Computed values

formula  space group  case  theory  result
Cs5Au4I  P4/mmm, tetragonal  -  r2SCAN  electron mass (in the ab plane) 0.27 m_e; electron mass (along c) 3.9 m_e
C6H6CuIN2O  P21/c, monoclinic  -  r2SCAN+rVV10  mean Bader charge (Cu) 0.44 e; mean Bader charge (C) 0.28 e; mean Bader charge (O) -0.78 e; mean Bader charge (N) -1.01 e; mean Bader charge (H) 0.18 e; mean Bader charge (I) -0.44 e
U2RhIn8  P4/mmm, tetragonal  -  r2SCAN  states at the Fermi level per eV per atom of its element (U 6d) 0.42; states at the Fermi level per eV per atom of its element (U 5f) 0.59; states at the Fermi level per eV per atom of its element (Rh 4d) 0.37; states at the Fermi level per eV per atom of its element (In 5s) 0.044; states at the Fermi level per eV per atom of its element (In 5p) 0.20
La3GeTe2  Immm  -  r2SCAN+rVV10  plasma frequency 3.26 eV; rms Fermi velocity 6.06 ×10⁵ m/s; resistivity times mean free path 28.5 ×10⁻¹⁶ Ω m²; lowest plasma frequency 3.00 eV; highest plasma frequency 3.47 eV; resistivity times mean free path along best axis 25.7 ×10⁻¹⁶ Ω m²
TiMnIrGe  F-43m, cubic  -  r2SCAN  bulk modulus 240 GPa
Sc5RuAg4  P4/mmm, tetragonal  -  r2SCAN  interband ε2 (3 eV) 9.1; interband ε2 (5 eV) 6.2
Sr2CaBiN  P4/mmm  -  r2SCAN+rVV10  electron density of states mass 0.16 m_e; effective density of conduction states at 300 K 1.6e+18 per cm³; distance to the next conduction band 0.23 eV; hole mass 0.34 m_e; hole density of states mass 0.51 m_e; effective density of valence states at 300 K 9.2e+18 per cm³
Fe2Pd8As  C2/m  -  r2SCAN  energy of formation -0.18 eV/atom
CdAlCrO4  P4122, tetragonal  -  r2SCAN+U  mean Bader basin volume (Cd) 15.8 Å³; mean Bader basin volume (Al) 3.3 Å³; mean Bader basin volume (Cr) 8.1 Å³; mean Bader basin volume (O) 12.3 Å³
Sr6Cu3N5  P42mc, tetragonal  -  r2SCAN  electrons per atom (filled shells, Cu 3d) 9.5; band centre from the valence band top (filled shells, Cu 3d) -2.82 eV; electrons per atom (filled shells, N 2p) 4.7; band centre from the valence band top (filled shells, N 2p) -2.02 eV
K3LiCr2Cl9  P-3m1, trigonal  -  r2SCAN+U  hole mass (in the ab plane) 2.7 m_e; hole mass (along c) 2.9 m_e
CaHfRh4Si4  P4/mmm  -  r2SCAN  nearest neighbours (Si–Si) 2.31 Å; nearest neighbours (Rh–Si) 2.36 Å; nearest neighbours (Hf–Si) 3.05 Å; nearest neighbours (Ca–Si) 3.09 Å
Ag3UCl8  C222, orthorhombic  -  r2SCAN+U  band centre from the valence band top (filled shells, Cl 3p) -2.61 eV
CoNb2Se4S2  C2/m, monoclinic  -  r2SCAN+rVV10  mean Bader basin volume (Co) 12.5 Å³; mean Bader basin volume (Nb) 12.7 Å³; mean Bader basin volume (Se) 25.6 Å³; mean Bader basin volume (S) 22.9 Å³
Sn4SbAsSe2  P2/m  -  HSE06  calculated band gap 0.00 eV
MoFeSn  F-43m, cubic  57Fe nuclear gamma resonance (NGR) spectrum  r2SCAN  isomer shift against α-iron (Fe) -0.11 mm/s; quadrupole splitting (Fe) 0.00 mm/s